First-principles data

α-quartz SiO2, point defect Cu_Si, net spin 4 μB at charge +1 and 3 μB at charge 0 by hybrid DFT (HSE06) (remark: the same atoms are lower as another defect; such values missed their lab check) → relaxation energy (charge +1, from the geometry of charge 0) 1.00 eV, Huang Rhys factor (charge +1, from the geometry of charge 0) 28, effective phonon energy (charge +1, along the +1/0 configuration coordinate) 26 meV, relaxation energy (charge 0, from the geometry of charge +1) 1.26 eV, Huang Rhys factor (charge 0, from the geometry of charge +1) 36, effective phonon energy (charge 0, along the +1/0 configuration coordinate) 28 meV